DFT results

r2SCAN+rVV10 gives Co2FeAl (111) (Fm-3m) deposited on Ta3AlC2 (0001) (P63/mmc) a W_sep of 4.79 J/m², a minimum atom–atom distance between film and substrate of 2.29 Å and a contact potential of -0.92 eV. r2SCAN+rVV10 predicts that P4/nmm BiOCl(001) on I4/mmm Ba2ZrO4(001) has a W_sep of 0.28 J/m², a minimum atom–atom distance between film and substrate of 3.24 Å and an interfacial dipole shift of 0.23 eV.